Relaxed structures from a DFT study of interstitial O near the interface of amorphous HfO2 on amorphous InGa3Zn2O8

They can include metastable forms and reference structures, such as a clean host or a free molecule. Learned potentials proposed many of the starting structures, and made any amorphous part.

A periodic cell (Ga30Hf40In10O161Zn20, charge +1, net moment 1 μB), relaxed in r2SCAN:
261
Lattice="11 0 0 0 11 0 0 0 25.96" pbc="T T T"
O 6.336 8.343 0.004
Ga 0.867 4.82 0.234
O 0.64 1.307 0.371
Ga 1.837 9.318 0.558
O 4.532 5.707 0.713
O 4.297 10.966 0.665
O 0.603 7.974 0.794
O 3.486 8.429 0.907
Zn 4.783 1.863 1.011
O 10.275 5.798 0.978
In 9.737 2.42 1.098
O 7.688 9.944 1.343
Zn 7.284 0.835 1.735
O 1.849 5.481 1.708
O 7.193 5.843 1.719
Zn 7.098 7.947 1.807
In 9.787 9.814 1.844
O 1.038 10.329 1.928
Ga 1.409 1.269 2.126
Zn 5.754 4.543 2.138
Ga 4.517 9.749 2.1
O 3.165 2.001 2.183
O 6.239 2.589 2.154
Ga 0.522 6.752 2.291
O 9.071 7.774 2.316
O 0.599 3.015 2.377
O 9.345 0.848 2.48
Ga 8.911 5.573 2.536
In 3.481 6.749 2.463
O 8.898 3.692 2.564
Zn 2.656 3.813 2.716
O 5.245 8.053 2.864
O 5.771 0.034 2.998
O 1.72 7.84 3.166
O 4.259 4.892 3.378
O 3.346 10.139 3.471
O 10.6 5.774 3.579
Zn 4.054 0.978 3.715
Zn 7.584 2.809 3.655
Ga 1.508 9.645 3.738
Ga 0.191 4.048 3.892
O 10.32 9.627 3.992
O 1.185 0.733 4.058
O 8.175 6.047 4.274
In 10.098 0.781 4.515
In 9.084 7.931 4.488
Ga 6.757 10.626 4.477
O 1.923 4.25 4.571
Ga 5.463 7.861 4.72
O 7.121 8.862 4.683
O 8.024 0.968 4.932
O 3.483 6.889 4.881
O 10.259 2.946 5.032
O 6.596 3.555 5.079
Ga 3.483 5.043 5.174
O 3.692 1.941 5.274
Ga 7.225 5.176 5.538
O 1.645 9.319 5.604
O 5.9 6.413 5.726
O 5.889 0.208 5.991
In 1.92 1.2 6.027
Ga 2.779 8.017 6.137
Zn 5.07 2.884 6.161
O 4.597 8.672 6.354
O 9.759 7.883 6.453
O 10.83 0.3 6.55
Zn 0.04 9.293 6.698
Ga 7.462 1.088 6.773
Ga 10.472 3.381 6.803
O 4.086 4.509 6.849
Ga 4.765 10.355 7.137
O 1.072 2.617 7.32
O 10.557 5.128 7.293
O 7.958 5.179 7.255
O 3.061 0.001 7.418
Zn 5.682 7.212 7.425
O 9.101 2.295 7.547
O 6.316 2.314 7.56
Ga 9.141 6.6 7.616
O 2.061 7.426 7.724
O 8.328 10.732 7.779
Ga 9.942 0.617 8.193
O 7.425 7.625 8.245
Zn 0.952 5.872 8.27
In 7.715 3.595 8.642
O 5.797 10.387 8.644
O 0.428 9.807 8.666
Ga 4.223 4.654 8.779
O 4.567 6.633 8.893
Ga 7.474 9.4 8.869
Ga 2.227 10.327 8.925
Zn 1.784 2.636 9.031
Zn 5.459 1.541 9.174
O 3.78 2.869 9.179
O 10.225 6.893 9.203
Ga 2.874 7.381 9.467
O 6.039 4.603 9.601
O 2.38 5.46 9.604
O 3.491 9.166 9.606
O 1.978 0.772 9.992
O 9.935 0.988 10.016
O 7.208 2.012 10.028
Ga 10.752 8.679 10.016
O 8.98 9.299 10.135
In 6.337 6.632 10.208
O 8.886 4.16 10.414
O 6.457 8.82 10.506
O 1.362 7.836 10.621
O 1.093 3.143 10.746
Ga 9.568 5.871 10.662
Ga 4.906 9.901 10.68
O 4.862 0.729 10.799
Ga 8.34 0.923 10.985
Zn 0.502 0.447 11.14
O 8.162 6.841 11.214
In 3.324 1.995 11.251
Zn 7.16 3.451 11.448
Ga 1.816 4.79 11.387
O 3.503 4.032 11.728
O 10.991 5.367 11.692
Ga 7.992 8.769 11.701
O 5.043 6.745 11.86
O 0.115 9.611 11.884
In 10.226 3.174 12.006
O 7.759 10.652 12.185
O 4.589 9.459 12.426
O 8.296 2.116 12.463
Ga 4.683 5.124 12.514
Ga 1.162 8.062 12.517
O 10.869 1.275 12.778
O 2.711 0.948 12.943
O 6.227 4.198 12.856
O 2.134 6.347 12.864
Zn 5.704 8.091 13.204
O 1.214 3.715 13.322
O 10.613 7.436 13.441
O 7.62 8.241 13.422
Zn 10.345 10.401 13.47
Zn 3.475 10.272 13.65
O 9.65 4.274 13.784
Hf 0.261 5.54 13.871
Hf 7.378 0.776 13.992
Hf 1.398 1.908 14.098
O 2.133 8.663 14.089
O 5.645 1.96 14.351
O 4.36 5.254 14.398
Zn 8.914 7.38 14.543
Hf 3.204 6.932 14.728
O 8.906 10.649 14.737
Hf 5.825 3.947 14.884
O 4.921 7.999 14.979
O 0.551 10.945 15.1
O 8.296 2.122 15.315
O 6.118 10.658 15.254
O 1.672 5.681 15.387
O 2.766 2.338 15.545
O 7.346 5.01 15.546
O 0.015 2.405 15.607
O 10.082 5.94 15.637
O 3.357 10.618 15.574
Hf 9.271 3.961 15.79
Hf 4.64 1.156 15.986
Hf 9.828 0.869 16.098
Hf 1.63 9.547 16.138
O 7.879 7.737 16.257
Hf 6.121 8.962 16.456
O 5.144 3.228 16.625
O 2.698 7.692 16.621
O 0.005 8.162 16.665
O 0 4.166 17.125
Hf 0.713 6.26 17.086
Hf 1.76 3.014 17.189
Hf 7.21 6.048 17.424
O 5.471 7.184 17.47
O 10.197 10.468 17.52
O 5.857 0.994 17.602
O 8.517 4.444 17.643
Hf 9.255 8.609 17.747
O 7.558 9.778 17.812
O 9.415 1.9 17.876
O 2.151 10.107 17.924
O 3.377 1.869 17.98
O 2.223 4.826 18.05
O 5.01 9.58 18.095
O 5.862 4.697 18.448
O 0.915 1.768 18.54
Hf 3.696 8.023 18.462
Hf 5.199 2.636 18.681
O 8.411 6.993 18.683
Hf 9.999 3.7 18.914
O 10.771 5.807 18.929
O 1.664 7.517 18.995
Hf 10.095 0.501 19.256
Hf 6.443 10.872 19.253
Hf 2.647 0.485 19.356
O 6.153 5.51 19.467
O 10.203 8.552 19.538
O 6.918 2.105 19.724
O 3.825 6.449 19.765
Hf 1.761 5.63 19.935
O 4.628 0.912 19.997
O 3.216 9.421 20.129
O 8.393 10.797 20.132
O 8.735 4.577 20.213
O 0.667 3.927 20.323
O 0.778 10.869 20.263
O 4.52 3.513 20.429
O 9.791 2.143 20.499
Hf 9.501 6.513 20.468
Hf 1.003 8.81 20.548
O 6.167 9.743 20.986
O 2.4 1.774 21.088
Hf 7.641 3.176 21.3
O 0.425 6.836 21.28
O 8.077 7.684 21.307
Hf 4.664 5.347 21.377
Hf 0.545 2.312 21.549
O 2.596 5.524 21.79
Hf 8.157 9.623 21.841
O 6.651 4.864 21.949
Hf 4.37 9.053 21.89
Hf 4.246 2.017 21.996
O 10.305 9.467 21.966
O 5.324 7.191 22.062
O 2.304 8.421 22.2
O 9.179 5.684 22.437
O 6.257 2.099 22.499
O 4.198 10.975 22.512
O 4.229 3.951 22.947
Hf 7.287 6.642 22.939
O 8.703 2.81 22.984
O 0.468 3.48 23.14
Hf 1.615 6.752 23.122
O 0.464 0.924 23.221
O 7.308 8.656 23.527
O 8.704 10.759 23.52
Hf 10.697 10.146 23.781
Hf 9.638 4.398 23.929
O 3.177 1.709 24.035
O 0.301 8.176 23.984
O 4.325 8.93 24.02
Hf 7.124 2.164 24.428
O 3.135 6.35 24.39
O 5.828 5.933 24.452
O 0.326 5.773 24.554
Hf 3.929 10.863 24.57
O 6.079 0.277 24.675
Hf 1.275 2.178 24.668
O 8.536 6.43 24.71
Hf 4.149 4.457 24.863
O 1.931 10.252 24.95
O 8.039 3.869 25.133
Hf 7.516 9.947 25.177
Hf 4.672 7.441 25.346
O 5.431 2.964 25.412
Hf 10.189 7.339 25.437
O 10.68 3.475 25.537
O 2.335 3.808 25.507
O 9.622 9.393 25.549
Zn 7.193 5.444 25.826
O 8.214 1.222 25.893

A periodic cell (Ga30Hf40In10O161Zn20, charge +2), relaxed in r2SCAN:
261
Lattice="11 0 0 0 11 0 0 0 25.96" pbc="T T T"
O 6.339 8.336 0.009
Ga 0.865 4.814 0.235
O 0.631 1.302 0.374
Ga 1.833 9.312 0.56
O 4.533 5.7 0.715
O 4.3 10.962 0.668
O 0.587 7.979 0.809
O 3.483 8.424 0.907
Zn 4.775 1.863 1.008
O 10.272 5.795 0.982
In 9.732 2.412 1.1
O 7.677 9.937 1.348
Zn 7.272 0.826 1.742
O 1.848 5.475 1.71
O 7.193 5.837 1.714
Zn 7.094 7.935 1.804
In 9.79 9.801 1.844
O 1.041 10.327 1.933
Ga 1.406 1.265 2.128
Zn 5.742 4.543 2.121
Ga 4.516 9.744 2.102
O 3.162 1.999 2.186
O 6.229 2.586 2.16
Ga 0.525 6.744 2.296
O 9.048 7.769 2.321
O 0.594 3.01 2.382
O 9.333 0.835 2.478
Ga 8.909 5.564 2.537
In 3.482 6.744 2.463
O 8.887 3.682 2.567
Zn 2.655 3.811 2.721
O 5.246 8.048 2.865
O 5.775 0.031 3.006
O 1.723 7.834 3.171
O 4.261 4.888 3.385
O 3.35 10.134 3.477
O 10.596 5.769 3.582
Zn 4.052 0.976 3.712
Zn 7.573 2.806 3.66
Ga 1.511 9.639 3.738
Ga 0.191 4.043 3.898
O 10.316 9.614 3.992
O 1.179 0.725 4.061
O 8.168 6.033 4.276
In 10.091 0.771 4.51
In 9.073 7.922 4.491
Ga 6.752 10.617 4.491
O 1.923 4.246 4.578
Ga 5.456 7.849 4.723
O 7.111 8.851 4.698
O 8.02 0.958 4.936
O 3.484 6.89 4.887
O 10.257 2.936 5.033
O 6.611 3.524 5.118
Ga 3.484 5.044 5.18
O 3.689 1.922 5.284
Ga 7.221 5.165 5.543
O 1.646 9.323 5.609
O 5.888 6.395 5.726
O 5.891 0.204 6.01
In 1.91 1.179 6.027
Ga 2.777 8.018 6.141
Zn 5.057 2.874 6.169
O 4.597 8.667 6.369
O 9.753 7.872 6.455
O 10.815 0.288 6.551
Zn 0.033 9.283 6.69
Ga 7.462 1.096 6.775
Ga 10.465 3.366 6.803
O 4.077 4.497 6.859
Ga 4.759 10.352 7.146
O 1.062 2.595 7.325
O 10.549 5.112 7.3
O 7.947 5.178 7.265
Zn 5.678 7.199 7.423
O 3.056 10.996 7.429
O 9.082 2.285 7.545
O 6.295 2.304 7.586
Ga 9.139 6.589 7.617
O 2.058 7.418 7.726
O 8.309 10.731 7.792
Ga 9.934 0.603 8.192
O 7.415 7.621 8.249
Zn 0.954 5.859 8.257
In 7.711 3.594 8.646
O 0.42 9.795 8.666
O 5.772 10.397 8.678
Ga 4.217 4.645 8.786
O 4.566 6.626 8.9
Ga 7.476 9.392 8.873
Ga 2.217 10.312 8.927
Zn 1.781 2.61 9.029
Zn 5.448 1.55 9.193
O 3.79 2.843 9.19
O 10.22 6.879 9.205
Ga 2.87 7.368 9.466
O 6.034 4.592 9.615
O 2.383 5.441 9.596
O 3.48 9.155 9.622
O 1.976 0.754 9.999
O 9.93 0.987 10.013
O 7.19 2 10.038
Ga 10.75 8.66 10.01
O 8.981 9.288 10.133
In 6.336 6.626 10.206
O 8.882 4.143 10.415
O 6.461 8.812 10.509
O 1.357 7.814 10.622
Ga 4.917 9.899 10.641
Ga 9.565 5.856 10.661
O 4.858 0.734 10.818
O 1.125 3.124 10.755
Ga 8.34 0.91 10.986
Zn 0.493 0.423 11.137
O 8.16 6.829 11.218
In 3.294 1.999 11.269
Ga 1.822 4.789 11.389
Zn 7.158 3.451 11.454
O 3.515 4.04 11.724
O 10.987 5.341 11.687
Ga 8.003 8.756 11.701
O 5.036 6.768 11.865
O 0.104 9.593 11.883
In 10.23 3.161 12.008
O 7.772 10.637 12.187
O 4.636 9.514 12.428
O 8.287 2.11 12.456
Ga 4.684 5.137 12.519
Ga 1.148 8.046 12.517
O 10.859 1.26 12.771
O 2.702 0.931 12.948
O 6.234 4.218 12.855
O 2.128 6.332 12.864
Zn 5.701 8.104 13.196
O 1.206 3.695 13.323
O 10.603 7.415 13.44
O 7.614 8.225 13.422
Zn 10.332 10.388 13.469
Zn 3.453 10.257 13.649
O 9.64 4.257 13.787
Hf 0.252 5.52 13.871
Hf 7.371 0.768 13.992
Hf 1.383 1.888 14.106
O 2.137 8.655 14.075
O 5.64 1.953 14.334
O 4.359 5.252 14.401
Zn 8.908 7.362 14.559
Hf 3.192 6.918 14.731
O 8.897 10.635 14.741
Hf 5.826 3.94 14.879
O 4.925 7.995 14.966
O 0.544 10.934 15.094
O 6.108 10.648 15.243
O 8.284 2.112 15.314
O 1.665 5.666 15.384
O 2.754 2.324 15.545
O 0.001 2.392 15.606
O 7.338 4.997 15.565
O 10.073 5.925 15.636
O 3.347 10.604 15.573
Hf 9.255 3.951 15.795
Hf 4.63 1.148 15.972
Hf 9.818 0.856 16.102
Hf 1.616 9.54 16.144
O 7.871 7.725 16.268
Hf 6.138 8.962 16.455
O 5.131 3.2 16.605
O 2.684 7.687 16.613
O 10.996 8.147 16.663
O 10.989 4.154 17.125
Hf 0.701 6.245 17.084
Hf 1.754 3.007 17.19
Hf 7.189 6.027 17.463
O 5.451 7.2 17.455
O 10.223 10.456 17.518
O 5.834 0.976 17.596
O 8.511 4.436 17.66
Hf 9.253 8.603 17.751
O 7.572 9.793 17.8
O 9.405 1.888 17.875
O 2.187 10.075 17.927
O 3.365 1.871 17.986
O 2.209 4.824 18.049
O 5.037 9.567 18.117
O 5.801 4.687 18.394
O 0.906 1.759 18.536
Hf 3.664 8.054 18.46
Hf 5.191 2.636 18.672
O 8.399 6.997 18.696
Hf 9.999 3.689 18.918
O 10.763 5.802 18.928
O 1.653 7.519 19.007
Hf 10.092 0.492 19.256
Hf 6.445 10.876 19.262
Hf 2.645 0.484 19.362
O 6.148 5.492 19.435
O 10.199 8.548 19.544
O 6.912 2.098 19.714
O 3.814 6.467 19.754
Hf 1.749 5.626 19.935
O 4.624 0.907 19.999
O 3.211 9.426 20.14
O 8.393 10.792 20.136
O 8.727 4.575 20.215
O 0.659 3.922 20.325
O 0.776 10.865 20.261
O 4.517 3.505 20.422
O 9.787 2.137 20.497
Hf 9.496 6.516 20.47
Hf 0.995 8.81 20.567
O 6.169 9.747 20.994
O 2.393 1.772 21.086
Hf 7.628 3.173 21.299
Hf 4.673 5.351 21.345
O 0.419 6.829 21.287
O 8.08 7.686 21.317
Hf 0.538 2.304 21.554
O 2.604 5.53 21.779
Hf 8.155 9.624 21.848
O 6.647 4.865 21.941
Hf 4.37 9.053 21.895
Hf 4.239 2.018 21.996
O 10.309 9.465 21.974
O 5.325 7.189 22.06
O 2.303 8.417 22.207
O 9.172 5.67 22.428
O 6.252 2.097 22.496
O 4.191 10.974 22.515
O 4.231 3.956 22.934
Hf 7.279 6.641 22.938
O 8.695 2.808 22.98
O 0.464 3.476 23.142
Hf 1.615 6.745 23.123
O 0.462 0.92 23.223
O 7.303 8.653 23.532
O 8.704 10.758 23.527
Hf 10.7 10.141 23.791
Hf 9.634 4.389 23.931
O 3.176 1.711 24.037
O 0.305 8.172 23.992
O 4.326 8.927 24.024
Hf 7.117 2.157 24.426
O 3.135 6.345 24.393
O 5.828 5.929 24.453
O 0.324 5.768 24.556
Hf 3.925 10.862 24.572
O 6.074 0.273 24.67
Hf 1.272 2.175 24.672
O 8.538 6.417 24.7
Hf 4.145 4.45 24.851
O 1.925 10.25 24.953
O 8.04 3.855 25.139
Hf 7.512 9.944 25.176
Hf 4.668 7.436 25.347
O 5.428 2.961 25.41
Hf 10.187 7.331 25.439
O 10.676 3.47 25.54
O 2.333 3.805 25.506
O 9.615 9.386 25.554
Zn 7.193 5.434 25.822
O 8.197 1.209 25.905

A periodic cell (Ga30Hf40In10O161Zn20), relaxed in r2SCAN:
261
Lattice="11 0 0 0 11 0 0 0 25.96" pbc="T T T"
O 6.289 8.347 0.019
Ga 0.851 4.825 0.21
O 0.622 1.317 0.385
Ga 1.81 9.327 0.56
O 4.518 5.721 0.733
O 4.276 10.974 0.671
O 0.545 8.013 0.819
O 3.454 8.436 0.916
Zn 4.76 1.878 0.99
O 10.26 5.807 0.972
In 9.727 2.418 1.102
O 7.673 9.947 1.338
Zn 7.267 0.841 1.72
O 1.83 5.488 1.69
O 7.181 5.844 1.715
Zn 7.077 7.948 1.805
In 9.774 9.806 1.838
O 1.035 10.343 1.94
Ga 1.401 1.276 2.133
O 6.213 2.604 2.144
Zn 5.712 4.557 2.091
Ga 4.501 9.756 2.099
O 3.155 2.013 2.184
Ga 0.51 6.758 2.283
O 9.04 7.776 2.329
O 0.589 3.019 2.388
O 9.335 0.843 2.482
Ga 8.897 5.583 2.532
In 3.469 6.751 2.465
O 8.889 3.699 2.565
Zn 2.637 3.826 2.709
O 5.232 8.063 2.867
O 5.766 0.044 2.996
O 1.712 7.838 3.168
O 4.244 4.893 3.382
O 3.341 10.149 3.481
Zn 7.549 2.838 3.634
O 10.59 5.783 3.574
Zn 4.053 0.993 3.709
Ga 1.503 9.645 3.74
Ga 0.177 4.057 3.894
O 10.317 9.628 3.989
O 1.18 0.741 4.067
O 8.171 6.048 4.279
In 10.094 0.786 4.514
In 9.076 7.936 4.493
Ga 6.755 10.635 4.473
O 1.909 4.265 4.572
Ga 5.456 7.865 4.72
O 7.113 8.87 4.688
O 8.027 0.966 4.937
O 3.484 6.894 4.887
O 10.257 2.953 5.04
O 6.598 3.556 5.092
Ga 3.477 5.044 5.174
O 3.69 1.954 5.273
Ga 7.226 5.18 5.547
O 1.641 9.317 5.606
O 5.905 6.422 5.729
O 5.885 0.225 5.984
In 1.92 1.205 6.028
Ga 2.78 8.022 6.143
Zn 5.068 2.887 6.175
O 4.598 8.683 6.351
O 9.762 7.89 6.455
O 10.835 0.304 6.556
Zn 0.045 9.298 6.713
Ga 7.466 1.091 6.773
Ga 10.48 3.391 6.808
O 4.085 4.515 6.847
Ga 4.77 10.365 7.135
O 1.077 2.62 7.325
O 10.576 5.14 7.295
O 7.974 5.187 7.258
O 3.063 0.003 7.412
Zn 5.691 7.232 7.421
O 6.331 2.321 7.563
O 9.113 2.307 7.557
Ga 9.161 6.604 7.623
O 2.07 7.436 7.732
O 8.342 10.744 7.784
Ga 9.954 0.633 8.199
O 7.438 7.639 8.245
Zn 0.966 5.877 8.29
O 5.815 10.404 8.628
In 7.724 3.603 8.651
O 0.445 9.805 8.676
Ga 4.229 4.66 8.784
O 4.58 6.646 8.883
Ga 7.489 9.415 8.874
Ga 2.241 10.329 8.926
Zn 1.809 2.647 9.029
Zn 5.481 1.543 9.178
O 3.803 2.86 9.155
O 10.251 6.901 9.207
Ga 2.894 7.386 9.475
O 6.048 4.617 9.587
O 2.403 5.462 9.604
O 3.514 9.175 9.597
O 1.995 0.776 9.99
O 9.956 0.996 10.023
O 7.222 2.031 10.046
Ga 10.783 8.684 10.043
O 9.005 9.309 10.14
In 6.366 6.647 10.183
O 8.912 4.168 10.41
O 6.474 8.845 10.5
O 1.396 7.835 10.637
O 1.125 3.155 10.743
Ga 9.594 5.877 10.67
Ga 4.912 9.903 10.696
O 4.884 0.729 10.8
Ga 8.357 0.935 10.992
Zn 0.527 0.448 11.148
In 3.342 1.99 11.249
O 8.183 6.853 11.194
Ga 1.852 4.799 11.419
Zn 7.216 3.474 11.477
O 3.554 4.03 11.666
O 0.014 5.37 11.696
Ga 8.006 8.787 11.701
O 5.063 6.758 11.818
O 0.161 9.607 11.889
In 10.276 3.176 12.004
O 7.776 10.671 12.193
O 4.575 9.447 12.429
O 8.343 2.13 12.466
Ga 4.728 5.124 12.457
Ga 1.219 8.05 12.554
O 10.924 1.286 12.788
O 6.286 4.247 12.867
O 2.156 6.342 12.88
O 2.768 0.941 12.952
Zn 5.708 8.081 13.191
O 1.275 3.724 13.304
O 7.622 8.233 13.398
O 10.638 7.445 13.457
Zn 10.376 10.397 13.466
Zn 3.537 10.267 13.717
O 9.72 4.245 13.788
Hf 0.297 5.552 13.884
Hf 7.427 0.824 14.015
Hf 1.468 1.926 14.099
O 2.185 8.621 14.155
O 4.327 5.231 14.289
O 5.711 2.038 14.423
Zn 8.918 7.409 14.57
O 8.938 10.651 14.724
Hf 3.294 6.89 14.847
Hf 5.823 4.031 14.915
O 4.951 8.078 14.985
O 0.588 10.903 15.071
O 8.404 2.103 15.315
O 6.157 10.713 15.266
O 1.693 5.654 15.413
O 2.857 2.426 15.516
O 7.422 4.955 15.569
O 10.1 5.939 15.635
O 3.379 10.672 15.61
O 0.147 2.351 15.655
Hf 9.275 3.971 15.787
Hf 4.651 1.23 16.047
Hf 9.9 0.831 16.102
Hf 1.626 9.514 16.137
O 7.876 7.843 16.198
Hf 6.195 9.026 16.41
O 5.25 3.343 16.706
O 5.059 6.034 16.735
O 2.673 7.694 16.668
O -0.001 8.143 16.682
O 10.986 4.149 17.12
Hf 0.692 6.246 17.087
Hf 1.788 3.027 17.169
O 5.372 7.257 17.5
O 10.21 10.393 17.505
O 5.858 1.048 17.642
O 8.488 4.282 17.672
Hf 6.97 5.641 17.654
Hf 9.162 8.516 17.73
O 7.589 9.809 17.846
O 9.446 1.832 17.875
O 3.417 1.905 17.948
O 2.245 10.049 17.927
O 2.182 4.838 18.066
O 5.086 9.536 18.134
O 0.957 1.769 18.523
Hf 3.572 8.162 18.513
Hf 5.256 2.788 18.746
O 8.216 6.893 18.667
Hf 10.032 3.642 18.912
O 10.726 5.79 18.918
O 1.585 7.547 19.049
O 6.024 4.71 19.123
Hf 10.029 0.425 19.244
Hf 2.634 0.524 19.335
Hf 6.397 10.898 19.272
O 10.091 8.466 19.56
O 3.805 6.506 19.691
O 6.9 2.061 19.779
Hf 1.726 5.637 19.936
O 4.598 0.919 20.016
O 8.791 4.526 20.224
O 3.192 9.461 20.171
O 0.732 10.811 20.187
O 8.349 10.79 20.17
O 0.68 3.904 20.335
O 4.234 3.441 20.422
Hf 9.425 6.492 20.437
O 9.804 2.091 20.474
Hf 0.906 8.795 20.584
O 6.129 9.745 21.016
O 2.329 1.653 21.133
Hf 4.692 5.323 21.148
Hf 7.612 3.207 21.272
O 0.356 6.789 21.306
O 8.03 7.678 21.321
Hf 0.509 2.293 21.552
O 2.628 5.574 21.748
Hf 8.095 9.612 21.848
O 6.606 4.892 21.856
Hf 4.34 9.037 21.903
Hf 4.198 2.006 21.987
O 5.27 7.164 22.036
O 10.271 9.463 21.97
O 2.251 8.419 22.197
O 9.091 5.668 22.443
O 6.214 2.126 22.502
O 4.184 10.963 22.537
O 4.224 3.968 22.892
Hf 7.21 6.639 22.927
O 8.681 2.8 22.953
O 0.445 3.477 23.14
Hf 1.6 6.736 23.098
O 0.412 0.922 23.241
O 7.221 8.656 23.527
O 8.663 10.742 23.527
Hf 10.661 10.138 23.787
Hf 9.614 4.388 23.897
O 3.148 1.715 24.038
O 0.293 8.178 23.991
O 4.274 8.919 24.036
Hf 7.095 2.169 24.407
O 3.094 6.342 24.409
O 0.29 5.771 24.535
O 5.789 5.926 24.453
Hf 3.902 10.862 24.57
O 6.057 0.281 24.688
Hf 1.248 2.178 24.671
O 8.488 6.491 24.715
Hf 4.127 4.454 24.781
O 1.9 10.266 24.958
O 7.996 3.897 25.077
Hf 7.479 9.932 25.174
O 5.405 2.973 25.396
Hf 10.165 7.334 25.424
Hf 4.631 7.429 25.358
O 10.649 3.481 25.537
O 2.312 3.814 25.482
O 9.59 9.392 25.544
Zn 7.179 5.464 25.817
O 8.194 1.256 25.898
